When a neutral Si vacancy (next to 4 Si) in a sheet of Si2Se (24-atom cell) is calculated with LDA (remark: doubtful), the ionization potential is 4.9 eV.

We ran HSE06 on the (010) surface of PtGeTe (Pca21) (12.6 Å film) and found that its ionization potential is 5.2 eV.

We ran r2SCAN on the (0001) surface of NpBr3 (P63/m) (8.7 Å film) and found that its ionization potential is 5.4 eV.

When a (110)-cut slab of Pb₃SnSe₄ (about 12 Å thick ({100} on the underlying cubic axes)) is calculated with HSE06, the ionization potential is 4.4 eV.